Simulation summary

Ga in place of one Ir atom 2.2 Å below the stepped Ir(211) surface; r2SCAN+rVV10 on rescaled rev-vdW-DF2 geometries (remark: the same calculation in rev-vdW-DF2 missed its lab check on pure metals); substitution energy (Ga taken from gaseous GaH3 minus 3/2 H2, Ir returned to solid Ir) -2.43 eV; segregation energy (from the like site 4.6 Å deep, negative if this site is favored) -0.55 eV
AlMe3 adsorbed on amorphous InGaZnO4 with 6.9 OH per nm², coverage 0.86 per nm², reacted: split into AlC2H6 (on O) and CH3 (on Ga), 1 Al-C bond opened; HSE06-D3//r2SCAN+rVV10 (remark: not checked against measurements; one small patch, and a learned potential made the glass; counts from the monomer, though the vapour can be largely dimers; the surface is metastable, as it has a lower form; other products may be lower); reactive adsorption energy from the gas (negative if exothermic) -2.88 eV
gaseous AlMe; PBE0-D3(BJ); Al-C distance (centre to ligand) 1.987 Å; intrinsic atomic orbital charge on the central Al 0.43 e; Bader charge on the central Al 0.80 e
nickel disilicide (NiSi$_{2}$) in Fm-3m, glide on (111) with slip vector 1/2[1-10], between atomic planes 1.58 Å apart, under 2% tensile biaxial strain in the plane; r2SCAN meta-GGA (remark: not checked against measurements); unstable stacking fault energy (also relaxed sideways) 748 mJ/m²; fraction of the slip at the energy's maximum (also relaxed sideways) 0.29
amorphous In-Zn oxide (In:Zn = 1:5), Zn atom (bonded to 4 O; 1.98 Å from the defect) at an O vacancy (charge +2; the missing O was bonded to 4 Zn; nearest metals Zn at 2.0 Å, Zn at 2.4 Å, Zn at 2.4 Å, Zn at 2.5 Å and Zn at 3.2 Å); r2SCAN meta-GGA (remark: such values missed their lab check; a learned potential made the glass; includes a lasting rearrangement of the glass; the sign means little, as η is near 1); quadrupole coupling C_Q of ⁶⁷Zn 15.5 MHz; field-gradient asymmetry η 0.94
gas-phase reaction SiH3(OEt) → SiH2 + EtOH; ωB97M-V//PBE0-D3(BJ) (remark: not checked against measurements); activation enthalpy at 298 K (one step) 315.1 kJ/mol; Gibbs energy of activation at 298 K and 1 bar (one step) 314 kJ/mol; Gibbs energy of activation at 500 K and 1 bar (one step) 313 kJ/mol; Gibbs energy of activation at 700 K and 1 bar (one step) 311 kJ/mol
sinoite (disilicon dinitride oxide), O vacancy, charge -1, spin 1/2, about C1 symmetry, nucleus: N with 3 Si at 1.71 to 1.84 Å, 1.84 Å from the atom with the most spin; HSE06 hybrid DFT; principal ¹⁴N hyperfine value (smallest in size) 28.1 MHz; principal ¹⁴N hyperfine value (middle in size) 28.3 MHz; principal ¹⁴N hyperfine value (largest in size) 31.8 MHz; core-polarization part of the isotropic ¹⁴N hyperfine coupling -0.59 MHz
lithium aluminide (LiAl) in Fd-3m, aluminum-on-lithium-site plus lithium monovacancy pair; RPBE (remark: not checked against measurements); binding energy (positive if they attract) (Li vacancy and Al on Li's site) 0.05 eV
unsupported (100) nanosheet comprising 8 cationic layers of antipolar Pbca-ZrO$_{2}$, indexed on a 10.1 × 5.3 × 5.1 Å cell, bare; one-shot HSE06 on r2SCAN+rVV10 orbitals and geometries (remark: not checked against measurements; the k-mesh can miss a band edge); electron affinity (from the bulk band edge, mean of both faces) 2.92 eV
Zr$_{5}$AgIn$_{3}$ in P6$_{3}$/mcm, r2SCAN structure; r2SCAN + SOC + Boltzmann transport with a constant mean free path (remark: the same calculation in r2SCAN missed its lab check; a component's sign depends on the scattering that is assumed; so anisotropic that a polycrystal's value can lie far from the mean); ordinary weak-field Hall coefficient at 295 K (negative if electron-like) (field along a) 0.647 ×10⁻¹⁰ m³/C; ordinary weak-field Hall coefficient at 295 K (negative if electron-like) (field along c) 5.55 ×10⁻¹⁰ m³/C; ordinary weak-field Hall coefficient at 295 K (negative if electron-like) (averaged over directions) 2.28 ×10⁻¹⁰ m³/C
exit-channel complex of the protolysis Pt(CH$_{2}$CHCH$_{2}$)$_{2}$(g) + CH$_{3}$OH(g) → Pt(CH$_{2}$CHCH$_{2}$)(CH$_{3}$O)(g) + CH$_{3}$CHCH$_{2}$(g), singlet; PBE0-D3(BJ)//ωB97X-D3(BJ) (remark: not checked against measurements); enthalpy at 298 K relative to the separated reactants -9.4 kJ/mol
gas-phase EI fragmentation SiCl$_{2}$Br + e⁻ → [SiClBr]⁺ + Cl + 2e⁻; ωB97M-V//ωB97X-D3(BJ) (remark: not checked against measurements); thermochemical threshold energy at 0 K 12.17 eV